formula, case, method, remark, molecular adsorption energy (negative if bound) [eV]
bare ruthenium(0001), "tricarbonyl(trimethylenemethane)ruthenium adsorbed on a full inhibitor layer of (dimethylamino)trimethylsilane (bound by SiMe3(NMe2) → SiC5H14N* + ½ H2; 1.9 per nm²), less one molecule per cell,, 1.57 nm² cell", rev-vdW-DF2//r2SCAN+rVV10, not checked against measurements, -3.33
"amorphous Si3N4, surface groups: 4.3 NH2/nm² + 4.3 NH/nm²", "tricarbonyl(trimethylenemethane)ruthenium adsorbed on a full inhibitor layer of benzotriazole (bound by benzotriazole + NH2* → C6H4N3* + NH3; 3.4 per nm²), less one molecule per cell,, 1.16 nm² cell", HSE06-D3(BJ)//r2SCAN+rVV10, not checked against measurements; one patch of a glass that a learned potential made; the slab has a lower form, -0.75